{"formula": "tetragonal Rh3Cu", "sg": "#139", "case": "(213) facet", "xc": "r²SCAN", "E_surf [J m⁻²]": 2.33}
{"formula": "monoclinic Pd2GaGe", "sg": "#11", "case": "(010) facet", "xc": "r²SCAN", "E_surf [J m⁻²]": 1.22}
{"formula": "monoclinic In3Te2Se2", "sg": "#12", "case": "(101) facet", "xc": "r2SCAN+rVV10", "E_surf [J m⁻²]": 0.38}
{"formula": "orthorhombic SrHf2O5", "sg": "#38", "case": "(001) facet", "xc": "r²SCAN", "E_surf [J m⁻²]": 1.16}